First-principles data

[r2SCAN+rVV10] MgBiSbF12 (P1), -1.5% biaxial strain in the (001) plane: volume = 12.7 Å³/atom